Computed values

With ωB97M-V/SMD//B3LYP-D4 with no outer waters, we obtain for aqueous-phase [Pt(C2H6NO)(H2O)2]+ (square planar, singlet, ligand bound by 1 alcohol O and 1 amine N; ligand, in any protonation state: ethanolamine) a Wiberg bond index between Pt and the ligand alcohol O of 0.55, a Wiberg bond order of the Pt–N(amine) bond of 0.52, a smallest Wiberg bond order among the Pt–OH2 bonds of 0.27 and a highest Wiberg bond index (WBI) between Pt and a coordinated water molecule of 0.28.